First-principles data

formula & case & theory & remark & desorption energy [eV] \\
\hline
otherwise clean GaAs(001)-c(4×4)α & reaction CH3* → CH3(g) (desorption of a radical) at a surface Ga atom, a neighbouring As bears nothing, the dimer is the middle one of its block, 1.28 nm² cell & RPBE//r2SCAN+rVV10 & not checked against measurements & 1.64 \\